Simulation summary

When orthorhombic NbMoSn₂S₈ (Pmm2) ((010) plane strained biaxially by +2.25%) is calculated with SCAN, the DOS within ~0.4 eV of EF is 0.376 states/eV per atom. When orthorhombic Mo₅B₆ (Cmmm) ((001) plane strained biaxially by +1.5%) is calculated with GGA-PBEsol, the DOS within ~0.4 eV of EF is 0.402 states/eV per atom, the strain-induced change in total energy is 8.360 meV per atom and the mean in-plane stress (negative in compression) is 8.985 GPa. We ran DFT-LDA on InBN2 (Cm) (at 12 GPa) and found that its DOS within ~0.4 eV of EF is 0.084 states/eV per atom. We ran GGA-PBEsol on orthorhombic ordered Hf₀.₇₅Zr₀.₂₅Se₂ (Cmmm) (remark: doubtful) and found that its DOS within ~0.4 eV of EF is 0.379 states/eV per atom. We ran GGA-PBE on monoclinic Si₆CSn₅ (Cm) (ε = +2.4% along [100], all other strain components zero) and found that its DOS within ~0.4 eV of EF is 0.392 states/eV per atom, its strain-induced change in total energy is 2.190 meV per atom and its uniaxial normal stress (compression negative) is 1.400 GPa. When orthorhombic TiTaNbAl₉ (Fmm2) (shear strain of +1.5% between the [001] and [010] directions) is calculated with GGA-PBE, the DOS within ~0.4 eV of EF is 0.273 states/eV per atom, the strain-induced change in total energy is 1.119 meV per atom and the shear stress τ is 1.507 GPa. When monoclinic Sn₄SSeTe₆ (Pm) is calculated with WC, the DOS within ~0.4 eV of EF is 0.545 states/eV per atom. When hexagonal Mo₃ReS₈ (P-6m2) (at p = 0.5 GPa) is calculated with DFT-LDA, the DOS within ~0.4 eV of EF is 0.250 states/eV per atom. We ran GGA-PBE on monoclinic Zr₄Ti₂NbMoSi₈ (Cm) (-1.6% strain applied along the [010] axis) and found that its DOS within ~0.4 eV of EF is 0.487 states/eV per atom, its strain-induced change in total energy is 2.476 meV per atom and its uniaxial normal stress (compression negative) is -2.960 GPa. When cubic ThB₁₂ (thorium dodecaboride) (Fm-3m) ((111) plane strained biaxially by +2.4%) is calculated with WC, the DOS within ~0.4 eV of EF is 0.138 states/eV per atom. When trigonal AuCuSn₂ (P3m1) (-1% strain applied along the [0001] axis) is calculated with GGA-PBEsol, the DOS within ~0.4 eV of EF is 0.329 states/eV per atom. When BiPd (Cmc21) is calculated with GGA-PBE, the DOS within ~0.4 eV of EF is 0.447 states/eV per atom. When Hf3ScTi4Si8 (Pm) (+1.6% biaxial strain in the (001) plane) is calculated with GGA-PBEsol, the DOS within ~0.4 eV of EF is 0.415 states/eV per atom, the strain-induced change in total energy is 7.590 meV per atom and the mean in-plane stress (negative in compression) is 4.677 GPa. When Co3Sn2S2 (R-3m) (spins alternating (0001) planes) is calculated with vdW-DF-cx, the DOS within ~0.4 eV of EF is 0.619 states/eV per atom. We ran PBE+D3(BJ) on monoclinic NbPt₃S₆Se₂ (P2/m) ((100) plane strained biaxially by -3%) (remark: doubtful) and found that its DOS within ~0.4 eV of EF is 0.341 states/eV per atom and its strain-induced change in total energy is 13.79 meV per atom. We ran rev-vdW-DF2 on trigonal WVSe₂Te₂ (P3m1) and found that its DOS within ~0.4 eV of EF is 0.354 states/eV per atom, its spin polarization P close to the Fermi level is -22.22 % and its largest atomic spin magnetic moment is 0.825 μB. We ran revPBE on trigonal AuCu₅Sn₆ (P-3m1) and found that its DOS within ~0.4 eV of EF is 0.312 states/eV per atom. When HfMoSe4 (P-3m1) (-0.75% biaxial strain in the (0001) plane) is calculated with PBE+D3(BJ), the DOS within ~0.4 eV of EF is 0.201 states/eV per atom, the strain-induced change in total energy is 1.606 meV per atom and the mean in-plane stress (negative in compression) is -1.427 GPa. When trigonal GeGa₄Te₇ (P-3m1) is calculated with rev-vdW-DF2, the DOS within ~0.4 eV of EF is 0.446 states/eV per atom. We ran GGA-PBE on monoclinic HfTi₆N₇ (C2/m) (-2.4% strain applied along the [001] axis) and found that its DOS within ~0.4 eV of EF is 0.408 states/eV per atom, its strain-induced change in total energy is 7.292 meV per atom and its uniaxial normal stress (compression negative) is -9.442 GPa. When La5In3 (P63/mcm) is calculated with GGA-PBE, the DOS within ~0.4 eV of EF is 1.528 states/eV per atom. We ran GGA-PBEsol on W2MoReSe8 (Pm) and found that its DOS within ~0.4 eV of EF is 0.299 states/eV per atom. When tetragonal Mn₃PtAs (P-4m2) is calculated with GGA-PBEsol, the DOS within ~0.4 eV of EF is 0.767 states/eV per atom. We ran GGA-PBEsol on orthorhombic ZrNb₃O₈ (Pmmm) (keeping the ZrHf₃O₈ lattice) and found that its DOS within ~0.4 eV of EF is 0.639 states/eV per atom. We ran RPBE on LaFe4P12 (Im-3) (remark: doubtful) and found that its DOS within ~0.4 eV of EF is 0.289 states/eV per atom. When tetragonal WGeSi (P4mm) is calculated with r2SCAN meta-GGA, the DOS within ~0.4 eV of EF is 0.147 states/eV per atom. We ran GGA-PBEsol on pyrite-type nickel disulfide and found that its DOS within ~0.4 eV of EF is 0.698 states/eV per atom. When VTaO4 (I-4m2) (spins ferromagnetic) is calculated with GGA-PBEsol, the DOS within ~0.4 eV of EF is 0.469 states/eV per atom, the spin polarization P close to the Fermi level is 90.00 % and the largest atomic spin magnetic moment is 1.765 μB. We ran r2SCAN+D3(BJ) on orthorhombic TaWMo₂Se₈ (Pmm2) ((010) plane strained biaxially by +0.75%) and found that its DOS within ~0.4 eV of EF is 0.224 states/eV per atom, its strain-induced change in total energy is 1.526 meV per atom and its mean in-plane stress (negative in compression) is 1.639 GPa. When monoclinic CoPtNi₂Si₄ (Pm) ((010) plane strained biaxially by -2%) is calculated with GGA-PBE, the DOS within ~0.4 eV of EF is 0.288 states/eV per atom, the strain-induced change in total energy is 5.359 meV per atom and the mean in-plane stress (negative in compression) is -3.444 GPa. We ran PBE+D3(BJ) on trigonal MoReSn₂S₈ (P3m1) (-1.2% strain applied along the [11-20] axis) and found that its DOS within ~0.4 eV of EF is 0.227 states/eV per atom, its strain-induced change in total energy is 1.067 meV per atom and its uniaxial normal stress (compression negative) is -1.492 GPa. We ran GGA-PBE on LaPbAlNbO6 (P42/mmc) and found that its DOS within ~0.4 eV of EF is 0.326 states/eV per atom and its energy relative to the ordered F-43m structure is 8.832 meV per atom.